DFT results

Formula & Space group & Case & Theory & Remark & Result \\
\hline
SrNiCuSi & P-6m2 & (11-20) slab, 10.1-Å-thick slab & r²SCAN & - & mean density of states in a window of roughly ±0.2 eV centred on E$_F$ 0.581 states/eV per atom \\
LiNi2P2 & I4/mmm & Cd substituting for Li, 1 in 5 & r²SCAN & - & cell length a 3.788 Å; cell parameter along the c axis 9.057 Å; average bond length at the dopant site (16 nearest neighbors) 2.928 Å; lattice volume change on a per-atom basis 1.978 % \\
In2Ga3AsSb4 & R3m & (11-20) surface, 4.4 Å film & LDA & - & E$_{vac}$ − E$_{VBM}$ 5.01 eV \\
Ag6P2Te7S & Pm & - & PET-OMat-S (machine-learned potential) & - & incompressibility 37 GPa \\
La5P4Sb & C2/m & - & PBEsol & - & V/N 28.0 Å3/atom \\
RbKLi2Se2 & P4mm & neutral K vacancy, 48-atom cell, from the pure elements & PBEsol & - & formation energy 2.57 eV \\
InGa6P7 & R3 & neutral P-on-Ga antisite (site 1 of 2), 28-atom cell, from the pure elements & r²SCAN & - & formation energy 3.16 eV \\
ScSe$_2$ & - & neutral $\mathrm{V_{Se}}$ (3-fold site) in a sheet, cell size N$_{atoms}$ = 36 & r²SCAN & - & E$_{vac}$ − E$_{VBM}$ 6.14 eV \\
Sc6SnSe5 & C2/m & - & r²SCAN & - & cell length a 6.775 Å; unit-cell parameter b 11.77 Å; cell parameter along the c axis 6.790 Å \\
MgPt$_5$Pd$_2$ & I4/mmm & (100) slab, 7.8-Å-thick slab & BEEF-vdW & doubtful: it includes the strain energy of another functional's geometry & surface formation energy 1.74 J/m² \\
Al$_2$BAs$_3$ & Imm2 & (010) slab, 11.4-Å-thick slab & WC & - & E$_{vac}$ − E$_{CBM}$ 4.06 eV \\
Ti$_3$Co$_2$Au$_3$ & P-62m & - & r2SCAN+rVV10 & - & mean density of states in a window of roughly ±0.4 eV centred on E$_F$ 0.653 states/eV per atom \\
La$_3$CoGa$_3$Ge$_2$ & P-62m & (10-10) slab, 18.6-Å-thick slab & SOGGA & - & work function Φ 2.66 eV \\
Y$_7$Pd$_2$S$_2$ & Imm2 & - & r2SCAN+SOC & - & mean density of states in a window of roughly ±0.4 eV centred on E$_F$ 0.832 states/eV per atom \\
Ir$_5$Rh$_4$ & I4/mmm & (100) slab, 4.0-Å-thick slab & optB88-vdW & - & work function Φ 4.65 eV \\
Pd3Se2 & Cmcm & - & PBEsol & - & elastic Debye temperature θ$_D$ 250.6 K \\
La$_2$Ru$_3$Fe & R-3m & $\mathrm{Ba_{La}}$, site fraction 1/8 & PBEsol & - & energy of substitution 1.81 eV \\
Ba$_3$MgY$_3$Se$_8$ & R-3m & neutral $\mathrm{V_{Ba}}$, cell size N$_{atoms}$ = 30 & r²SCAN & - & mean outward relaxation of the nearest neighbours around the defect 0.049 Å; maximum host-atom displacement 0.104 Å \\
tetragonal C$_2$CrNb$_2$W & P4mm, tetragonal & - & LDA & doubtful: it includes the strain energy of another functional's geometry & ΔH$_f$ -0.42 eV/atom \\
Y$_3$Pd$_2$ & P4/mbm & - & SevenNet-l3i5 (machine-learned potential) & - & incompressibility 71 GPa \\
CeIr$_2$Ge$_2$ & P4/nmm & (100) slab, 8.4-Å-thick slab & r²SCAN & - & mean density of states in a window of roughly ±0.2 eV centred on E$_F$ 1.002 states/eV per atom; spin polarization P close to the Fermi level 19.11 %; largest atomic spin magnetic moment 0.744 μ_B \\
V$_4$AuAlB$_2$ & Amm2 & - & r²SCAN & - & calculated E$_g$ 0.00 eV \\
Sr$_2$MgSb$_2$ & Cmc2$_1$ & (100) slab, 9.5-Å-thick slab & HISS & - & E$_{vac}$ − E$_{CBM}$ 2.85 eV \\
SnB2O3F2 & P31m & sheet, 1 layer & rVV10 & - & energy of cleavage 1.25 J/m² \\
γ-gallium(II) selenide & - & $\mathrm{Ru_{Se}}$ (site 2 of 2), site fraction 1/14 & HSE06+SOC & - & net μ$_{spin}$ per cell 1.987 μ_B; largest atomic spin magnetic moment 1.794 μ_B; largest single-atom μ$_{orb}$ (magnitude) 0.265 μ_B \\
ordered Hf$_{0.5}$Zr$_{0.5}$SiO$_4$ & I-4m2 & - & PBEsol & - & onset of the high-absorption region (α ≥ 10/μm) 5.221 eV; reflectivity R(λ = 589 nm) 12.27 %; refractive index at 589 nm 2.078; extinction coefficient κ (λ = 589 nm) 0.000; refractive index at 193 nm 2.639; extinction coefficient κ (λ = 193 nm) 0.717 \\
BaCa2P2 & P-3m1 & - & r²SCAN & - & calculated E$_g$ 1.81 eV \\
TiVW & P4/nmm & (100) slab, 10.8-Å-thick slab & HSE06 & - & work function Φ 3.76 eV \\
MnTeMoO$_6$ & - & $\mathrm{S_{O}}$ (3-fold site) in a sheet, site fraction 1/24 & optPBE-vdW & not the ground state; doubtful & E$_{vac}$ − E$_{VBM}$ 5.76 eV \\
Pt$_5$PdGe$_2$Si & Amm2 & (010) slab, 11.4-Å-thick slab & HSE06 & - & mean density of states in a window of roughly ±0.2 eV centred on E$_F$ 0.223 states/eV per atom \\
niobium gallium carbide & R-3m & $\mathrm{Cd_{Ga}}$, site fraction 1/7 & PET-MAD-S 1.6 (machine-learned potential) & - & energy of substitution 0.89 eV \\
MgZnPt6 & Fm-3m & - & MS2 & - & ΔH$_f$ -0.45 eV/atom \\